DFT-r2SCAN predicts that a 2D sheet of WNb$_{3}$Te$_{8}$ (remark: doubtful: the cell and its end members may not have kept one structure) has an energy of mixing from WTe2 and NbTe2 as such sheets of 1.133 meV/atom.
DFT-r2SCAN gives a (001) slab of VO$_{2}$(R) (d$_{slab}$ = 4.2 Å) an ionization potential of 5.34 eV.
DFT-r2SCAN gives a Re-for-Nb substitution in monoclinic NbGdO$_{4}$ (1/4 substitution) a net spin moment of the cell of 30 μB and a largest spin moment on one atom of 6.948 μB.
DFT-PBEsol predicts that Sn$_{3}$Si$_{2}$ (#44) has a density of states within about 0.4 eV of the Fermi level of 0.095 states/eV per atom.
DFT-HSE06 predicts that CuCa$_{3}$N$_{2}$O(110) surface (#123) (d$_{slab}$ = 12.3 Å) has a calculated band gap of 0.00 eV.
DFT-r2SCAN gives AlInAg$_{6}$(11$\bar{2}$0) surface (#148) (d$_{slab}$ = 7.6 Å) a work function of 4.26 eV.
DFT-PBEsol predicts that a vanadium-for-Mo substitution in NiMoP (#62) (1/8 substitution) has a substitution energy of -0.64 eV.
DFT-PBEsol gives the (10-11) surface of AuAg4 (R-3m) (7.4 Å film) a work function of 4.46 eV.